First-principles data

monoclinic S$_3$SeSn$_4$ (Pm, no. 6) | r2SCAN with spin–orbit coupling (remark: The undoped crystal's own electrons and holes change the coefficient by 10 μV/K or more up to 10¹⁸ per cm³ at 900 K, and the second set's often at heavier doping and lower temperature too. Those values hang on the gap, and on giving electrons and holes the same relaxation time. r2SCAN usually makes a gap too narrow. HSE06 gives these bands a gap of 0.99 eV) | undoped conductivity over relaxation time (best conducting, 600 K): 0.0025 ×10¹⁸ per Ω m s | undoped conductivity over relaxation time (best conducting, 900 K): 0.064 ×10¹⁸ per Ω m s | undoped conductivity over relaxation time (second, 600 K): 0.0017 ×10¹⁸ per Ω m s | undoped conductivity over relaxation time (second, 900 K): 0.045 ×10¹⁸ per Ω m s | undoped conductivity over relaxation time (third, 600 K): 0.00068 ×10¹⁸ per Ω m s | undoped conductivity over relaxation time (third, 900 K): 0.025 ×10¹⁸ per Ω m s
Sr2CaP4 (Fdd2) | r2SCAN with spin–orbit coupling (remark: The undoped crystal's own electrons and holes change the coefficient by 10 μV/K or more up to 10¹⁸ per cm³ at 900 K, and the second set's often at heavier doping and lower temperature too. Those values hang on the gap, and on giving electrons and holes the same relaxation time. r2SCAN usually makes a gap too narrow. HSE06 gives these bands a gap of 1.50 eV) | undoped conductivity over relaxation time (a, 600 K): 0.00012 ×10¹⁸ per Ω m s | undoped conductivity over relaxation time (a, 900 K): 0.0080 ×10¹⁸ per Ω m s | undoped conductivity over relaxation time (b, 600 K): 0.00036 ×10¹⁸ per Ω m s | undoped conductivity over relaxation time (b, 900 K): 0.022 ×10¹⁸ per Ω m s | undoped conductivity over relaxation time (c, 600 K): 0.00039 ×10¹⁸ per Ω m s | undoped conductivity over relaxation time (c, 900 K): 0.022 ×10¹⁸ per Ω m s
tetragonal Cu$_2$O$_2$SeTeY$_2$ (P4mm, no. 99) | r2SCAN with spin–orbit coupling | undoped conductivity over relaxation time (900 K): 0.00086 ×10¹⁸ per Ω m s
hexagonal Al$_3$Ir (P6$_3$/mmc, no. 194) | HSE06 with spin–orbit coupling | undoped conductivity over relaxation time (300 K): 220 ×10¹⁸ per Ω m s | undoped conductivity over relaxation time (600 K): 220 ×10¹⁸ per Ω m s | undoped conductivity over relaxation time (900 K): 220 ×10¹⁸ per Ω m s
tetragonal Ba$_2$Ca$_2$OSb$_2$ (I4/mmm, no. 139) | r2SCAN with spin–orbit coupling (remark: The undoped crystal's own electrons and holes change the coefficient by 10 μV/K or more up to 10¹⁸ per cm³ at 600 K and up to 10¹⁹ at 900 K, and the second set's often at heavier doping and lower temperature too. Those values hang on the gap, and on giving electrons and holes the same relaxation time. r2SCAN usually makes a gap too narrow. HSE06 gives these bands a gap of 0.72 eV) | undoped conductivity over relaxation time (300 K): 5.3e-05 ×10¹⁸ per Ω m s | undoped conductivity over relaxation time (600 K): 0.021 ×10¹⁸ per Ω m s | undoped conductivity over relaxation time (900 K): 0.19 ×10¹⁸ per Ω m s
rhombohedral barium bismuthate | r2SCAN with spin–orbit coupling (remark: The undoped crystal's own electrons and holes change the coefficient by 10 μV/K or more up to 10¹⁸ per cm³ at 300 K, up to 10²⁰ at 600 K and up to 10²⁰ at 900 K, and the second set's often at heavier doping and lower temperature too. Those values, of which some even have their sign reversed, hang on the gap, and on giving electrons and holes the same relaxation time. r2SCAN usually makes a gap too narrow. HSE06 gives these bands a gap of 0.67 eV) | undoped conductivity over relaxation time (a, 300 K): 0.029 ×10¹⁸ per Ω m s | undoped conductivity over relaxation time (a, 600 K): 1.2 ×10¹⁸ per Ω m s | undoped conductivity over relaxation time (a, 900 K): 4.6 ×10¹⁸ per Ω m s | undoped conductivity over relaxation time (c, 300 K): 0.023 ×10¹⁸ per Ω m s | undoped conductivity over relaxation time (c, 600 K): 0.91 ×10¹⁸ per Ω m s | undoped conductivity over relaxation time (c, 900 K): 3.7 ×10¹⁸ per Ω m s
hexagonal In$_2$S$_5$Zn$_2$ (P6$_3$mc, no. 186) | HSE06 with spin–orbit coupling | undoped conductivity over relaxation time (a, 600 K): 0.0013 ×10¹⁸ per Ω m s | undoped conductivity over relaxation time (a, 900 K): 0.033 ×10¹⁸ per Ω m s
L12 ScAl3 (Pm-3m) | r2SCAN with spin–orbit coupling (remark: The undoped crystal's own electrons and holes change the coefficient by 10 μV/K or more up to 10²¹ per cm³ at 300 K, up to 10²¹ at 600 K and up to 10²¹ at 900 K, and the second set's often at heavier doping and lower temperature too. Those values hang on the overlap, and on giving electrons and holes the same relaxation time. r2SCAN can close a real gap. HSE06 gives these bands no gap) | undoped conductivity over relaxation time (300 K): 720 ×10¹⁸ per Ω m s | undoped conductivity over relaxation time (600 K): 720 ×10¹⁸ per Ω m s | undoped conductivity over relaxation time (900 K): 710 ×10¹⁸ per Ω m s
orthorhombic Li$_7$Sn$_2$ (Cmmm, no. 65) | r2SCAN with spin–orbit coupling (remark: The undoped crystal's own electrons and holes change the coefficient by 10 μV/K or more up to 10²⁰ per cm³ at 300 K, up to 10²¹ at 600 K and up to 10²¹ at 900 K, and the second set's often at heavier doping and lower temperature too. Those values, of which some even have their sign reversed, hang on the overlap, and on giving electrons and holes the same relaxation time. r2SCAN can close a real gap. HSE06 gives these bands no gap) | undoped conductivity over relaxation time (a, 300 K): 99 ×10¹⁸ per Ω m s | undoped conductivity over relaxation time (a, 600 K): 100 ×10¹⁸ per Ω m s | undoped conductivity over relaxation time (a, 900 K): 100 ×10¹⁸ per Ω m s | undoped conductivity over relaxation time (b, 300 K): 30 ×10¹⁸ per Ω m s | undoped conductivity over relaxation time (b, 600 K): 33 ×10¹⁸ per Ω m s | undoped conductivity over relaxation time (b, 900 K): 36 ×10¹⁸ per Ω m s
monoclinic Ag$_2$In$_2$S$_3$Te (C2, no. 5) | HSE06 with spin–orbit coupling | undoped conductivity over relaxation time (best conducting, 900 K): 0.0020 ×10¹⁸ per Ω m s | undoped conductivity over relaxation time (second, 900 K): 0.0019 ×10¹⁸ per Ω m s | undoped conductivity over relaxation time (third, 900 K): 0.0018 ×10¹⁸ per Ω m s
triclinic N$_3$SrW (P1, no. 1) | r2SCAN with spin–orbit coupling (remark: The undoped crystal's own electrons and holes change the coefficient by 10 μV/K or more up to 10¹⁸ per cm³ at 900 K, and the second set's often at heavier doping and lower temperature too. Those values hang on the gap, and on giving electrons and holes the same relaxation time. r2SCAN usually makes a gap too narrow. HSE06 gives these bands a gap of 1.92 eV) | undoped conductivity over relaxation time (600 K): 6.5e-05 ×10¹⁸ per Ω m s | undoped conductivity over relaxation time (900 K): 0.0065 ×10¹⁸ per Ω m s
tetragonal GeLi (I4$_1$/a, no. 88) | HSE06 with spin–orbit coupling | undoped conductivity over relaxation time (300 K): 20 ×10¹⁸ per Ω m s | undoped conductivity over relaxation time (600 K): 24 ×10¹⁸ per Ω m s | undoped conductivity over relaxation time (900 K): 30 ×10¹⁸ per Ω m s